{"compound": "α-cristobalite SiO2(101) with 2.4 OSiMe3 and 2.4 OH per nm²", "system": "recoil ejection of H from the surface, individual trajectory of hydrogen recoiling perpendicularly outward from the very top of the slab, initial kinetic energy 5.152 eV, 1 H–C bond to the surface, 0 K, 1.63 nm² cell", "method": "r²SCAN molecular dynamics", "greatest force pulling the H back [eV/Å]": 4.49, "rise of the H at the greatest force [Å]": 0.44, "angle of its flight from the normal (as the H comes clear) [degrees]": 25, "kinetic energy of its lateral motion (as the H comes clear) [eV]": 0.05, "kinetic energy of the slab (as the H comes clear) [eV]": 0.24, "largest displacement in the slab (as the H comes clear) [Å]": 1.04}
{"compound": "CH2NH/Cu(111) adsorption system", "method": "optB88-vdW//rev-vdW-DF2", "remark": "the same calculation in rev-vdW-DF2 missed its lab check on binding energies", "harmonic free energy of adsorption at 10 Pa (200 °C) [eV]": 0.42, "harmonic free energy of adsorption at 10 Pa (300 °C) [eV]": 0.65, "harmonic free energy of adsorption at 10 Pa (400 °C) [eV]": 0.87}
{"compound": "initially clean GaN(10-10) with 6.1 adsorbed HF molecules per nm²", "system": "surface unit cell of 0.99 nm²", "method": "HSE06//r²SCAN+rVV10", "shift of the vacuum level from the unmodified surface (against the potential deep in the slab) [eV]": 2.15}
{"compound": "oxygen-transfer redox reaction WOCl4(g) + CO(g) → WCl4(g) + CO2(g)", "method": "PBE0-D3(BJ)//ωB97X-D3(BJ)", "remark": "the same calculation in ωB97M-V missed its lab check on transition metals' reaction enthalpies; strong spin-orbit coupling is left out", "reaction enthalpy at 298 K [kJ/mol]": 0.8}
{"compound": "Ruddlesden-Popper Sr4Ti3O10 supercell (2 f.u.) containing 1 La on the Sr sublattice and 1 Al on the Ti sublattice", "system": "lowest arrangement found, stress-free, space group C2, the ideal Ruddlesden-Popper cell's axes a ≤ b", "method": "DFT (LDA)", "remark": "the same calculation in PBEsol on the r2SCAN+rVV10 structure missed its lab check", "optical permittivity along a": 5.52, "optical permittivity along b": 5.43, "optical permittivity along c": 5.26}
{"compound": "gas-phase dissociation Sn(OH)(acac)⁻ → Sn(OH)⁻ + acac", "system": "acac: acetylacetonato", "method": "ωB97M-V//ωB97X-D3(BJ)", "remark": "not checked against measurements", "dissociation energy at 0 K [eV]": 3.67}
{"compound": "wurtzite GaN doped with 8.33% Y on the cation sites", "system": "zero stress, one Ga44Y4N48 special quasirandom structure (SQS)", "method": "DFT-HSE06", "remark": "not checked against measurements", "lattice constant a [Å]": 3.239, "lattice constant c [Å]": 5.214}
{"compound": "pristine Ir(111)", "system": "C atom (bonded to O and S, and to Ir of the surface) of intact adsorbed COS, θ = 0.98 nm⁻²", "method": "PBEsol ΔSCF on r²SCAN+rVV10 geometries", "remark": "its lab check passed, but had no case like this; at best metastable, as a reacted form is lower", "core-level C 1s binding energy (from the Fermi level, calibrated to one measured line) [eV]": 286.43}
{"compound": "non-crystalline InGaZnO4", "system": "O atom (of a hydroxyl; neighbours Ga at 1.87 Å (which has 4 O), In at 2.21 Å (6 O); H at 0.991 Å; 0.99 Å from the defect) at interstitial H (charge +1; as a hydroxyl; nearest metals Ga at 2.4 Å, Ga at 2.5 Å, In at 2.5 Å, In at 2.6 Å and Zn at 3.3 Å), broadened by 1 eV, energy scale aligned to the experimental peak of ZnO", "method": "r²SCAN with a full core hole", "remark": "not checked against measurements; a learned potential made the glass", "peak cross-section of the O K-edge absorption (1st of 2 peaks) [Mb]": 1.17, "peak cross-section of the O K-edge absorption (2nd of 2 peaks) [Mb]": 1.26}
{"compound": "m-HfO2", "system": "point defect Ta_Hf, q = 0, S = 1/2, approximately C1 symmetry", "method": "DD-PBE0 on HSE06 geometries", "net spin on all the Hf atoms [electrons]": 0.07, "net spin on all the O atoms [electrons]": 0.25, "net spin on all the Ta atoms [electrons]": 0.68}
{"compound": "aqueous [Ga(C3H5O3)(H2O)4]²⁺", "system": "octahedral, singlet, ligand bound by 1 alcohol OH and 1 carboxyl O, protonated at coordinated alcohol O; ligand, in any protonation state: L-lactate", "method": "B3LYP-D4/C-PCM with no outer waters", "O-H bond length of the most positive H [Å]": 0.975, "zero-point energy [kJ/mol]": 488.4, "coordination number of Ga": 6}
{"compound": "the reaction TaNBr* → TaBr* + N* on N-terminated ε-TaN(10-11)", "method": "harmonic transition-state theory on RPBE//rev-vdW-DF2", "remark": "the saddle has no imaginary mode on a rigid slab", "log10 of the forward rate constant in s⁻¹ (200 °C)": -1.4, "log10 of the forward rate constant in s⁻¹ (300 °C)": 1.1, "log10 of the forward rate constant in s⁻¹ (400 °C)": 2.9, "log10 of the backward rate constant in s⁻¹ (300 °C, per site at unit coverages)": 8.3}
{"compound": "Cr + Nb system (two neutral atoms in free space)", "system": "lowest-energy electronic solution found, head-on encounter, energy as ECM", "method": "scalar-relativistic MP2", "remark": "not checked against measurements", "distance of closest approach (at 100 eV) [Å]": 0.986, "distance of closest approach (at 300 eV) [Å]": 0.794, "distance of closest approach (at 1000 eV) [Å]": 0.585, "distance of closest approach (at 3000 eV) [Å]": 0.4048}
{"compound": "bare Ru(0001) surface", "system": "reaction Hf(OtBu)4 → Hf(OtBu)3* + OtBu* (Hf(OtBu)4 = tetrakis(tert-butoxo)hafnium) at a full inhibitor layer of butanal (bound by butanal → C4H7O* + ½ H2; 3.8 per nm²), less one molecule per cell,, surface cell area 1.57 nm², p = 10 Pa", "method": "transition-state theory on rev-vdW-DF2//r²SCAN+rVV10", "remark": "not checked against measurements; an unconfirmed saddle; the inhibitors move aside, over an unknown barrier; the product can fall back, so it assumes a further step that takes 1 s; with estimated vibrations", "log10 of the net rate per site in s⁻¹, ignoring competing reactions (150 °C)": -23.2, "log10 of the net rate per site in s⁻¹, ignoring competing reactions (250 °C)": -19.8, "log10 of the net rate per site in s⁻¹, ignoring competing reactions (350 °C)": -17.7}
{"compound": "CH3C(C)O/Ni(111) adsorption system", "method": "rev-vdW-DF2", "shortest bond from adsorbate C to surface Ni [Å]": 1.84, "shortest bond from adsorbate O to surface Ni [Å]": 2.00, "longest C-C bond length within the adsorbate [Å]": 1.49, "C-H bond length within the adsorbate [Å]": 1.10, "C-O bond length within the adsorbate [Å]": 1.28}
{"compound": "a free-standing (100) film of 6 cation layers cut from polar orthorhombic (Pca21) Hf0.5Zr0.5O2", "system": "polar axis c, Hf and Zr in alternate planes, with 2 H2O taken up on each face per 26 Å² cell", "method": "HSE06 on r²SCAN+rVV10 geometries", "remark": "not checked against measurements; sensitive to the arrangement of H; the k-mesh can miss a band edge", "ionisation energy (polarization's positive face) [eV]": 6.89, "ionisation energy (polarization's negative face) [eV]": 6.83, "electron affinity (polarization's positive face) [eV]": 1.19, "electron affinity (polarization's negative face) [eV]": 1.13, "theoretical band gap (counting any surface states) [eV]": 5.70}